First-principles data

Calculations on Y2Ni3Si5 (Ibam) (r2SCAN structure, axes c < a < b) with HSE06 hybrid DFT yield a ρ₀λ product along a (constant mean free path approximation) of 35.3 ×10⁻¹⁶ Ω m², a ρλ along the b axis at constant λ of 22.6 ×10⁻¹⁶ Ω m², a resistivity–mean free path product for transport along c, constant-λ approximation of 18.4 ×10⁻¹⁶ Ω m² and a ρλ product (constant mean free path, from the direction-averaged conductivity) of 23.6 ×10⁻¹⁶ Ω m².
With TASK, we obtain for Cd3In (Pm-3m) (remark: not checked against measurements; the lattice has imaginary phonons at 295 K in one or more functionals) a ρ₀ × λ, isotropic constant electron mean free path of 8.59 ×10⁻¹⁶ Ω m².
With DFT (PBEsol), we obtain for CrB-type NiB (remark: not checked against measurements) a ρ₀λ product along a (constant mean free path approximation) of 14.6 ×10⁻¹⁶ Ω m², a ρλ along the b axis at constant λ of 10.9 ×10⁻¹⁶ Ω m², a resistivity–mean free path product for transport along c, constant-λ approximation of 8.50 ×10⁻¹⁶ Ω m² and a direction-averaged ρ₀λ product (constant mean free path approximation) of 10.8 ×10⁻¹⁶ Ω m².
Calculations on half-Heusler LiInSn (F-43m) (r2SCAN structure) with r2SCAN + SOC (remark: its Fermi surface is small, so slight doping could change this greatly) yield a ρ₀ × λ, isotropic constant electron mean free path of 194 ×10⁻¹⁶ Ω m².
With r2SCAN + SOC, we obtain for Bi5Cu4S10 (C2/m) (r2SCAN structure, axes b < c < a) a ρλ product (constant mean free path, from the direction-averaged conductivity) of 68.9 ×10⁻¹⁶ Ω m².
Calculations on ScCu2 (I4/mmm) (r2SCAN structure) with LAK yield a ρ₀λ product along a (constant mean free path approximation) of 13.5 ×10⁻¹⁶ Ω m², a resistivity–mean free path product for transport along c, constant-λ approximation of 16.5 ×10⁻¹⁶ Ω m² and a ρλ product (constant mean free path, from the direction-averaged conductivity) of 14.3 ×10⁻¹⁶ Ω m².
Calculations on SrHg2Sn2 (C2/m) (r2SCAN structure, axes b < c < a) with r2SCAN meta-GGA yield a ρλ product (constant mean free path, from the direction-averaged conductivity) of 41.6 ×10⁻¹⁶ Ω m².
Calculations on CaPd2Al3 (P6/mmm) (r2SCAN structure) with r2SCAN + SOC yield a ρ₀λ product along a (constant mean free path approximation) of 22.5 ×10⁻¹⁶ Ω m², a resistivity–mean free path product for transport along c, constant-λ approximation of 12.9 ×10⁻¹⁶ Ω m² and a ρλ product (constant mean free path, from the direction-averaged conductivity) of 18.0 ×10⁻¹⁶ Ω m².